Simulation summary

formula  symmetry  system  functional  result
diiron silicide (Fe$_2$Si)  P$\bar{3}$m1, no. 164  NM calculation  r2SCAN  density of states within about 0.4 eV of the Fermi energy 1.099 states/eV per atom
TlMgSbBr$_6$  P312, no. 149  at 1 GPa  HSE06  calculated electronic band gap 3.3 eV
BaReF$_6$  R$\bar{3}$m, no. 166  -  HSE06  formation energy from the elements -3.0 eV atom⁻¹
Cd$_2$Mn$_2$SSe$_3$  P1, no. 1  -  PBEsol  conduction-band effective mass 0.21 m_0